With r²SCAN with HSE06 band edges, we obtain for carbon at the aluminum position in ordered AlSb0.125As0.875 (F-43m) (ordered alloy, 16e site, 3 As + 1 Sb neighbours at a mean 2.49 Å) (remark: this method missed its lab check) a most positive stable charge state of 1 e.

With r²SCAN with HSE06 band edges, we obtain for tin at the selenium position in ordered ZnSe0.25S0.75 (P-43m) (ordered phase of the alloy) (remark: a further charge may be stable) a most positive stable charge state of 4 e and a lowest value of q among the stable charge states of -2 e.

Calculations on calcium at the gallium position in ordered Ga0.75Al0.25P (P-43m) (ordered phase of the alloy) with HSE06 hybrid DFT (remark: not checked against measurements) yield a most positive stable charge state of 0.00 e and a lowest value of q among the stable charge states of -1 e.

With DD-RSH-CAM, we obtain for lead at the hafnium position in ordered Hf0.5Zr0.5O2 (P2_1) (ordered phase of the alloy) (remark: a further charge may be stable) a most positive stable charge state of 0.00 e and a lowest value of q among the stable charge states of -2 e.

Calculations on yttrium at the magnesium position in ordered Mg0.5Zn0.5Se (P-4m2) (ordered phase of the alloy) with DD-RSH-CAM (remark: a charge may not be stable; the carriers may be the host's own; a further charge may be stable; this method missed its lab check) yield a most positive stable charge state of 1 e.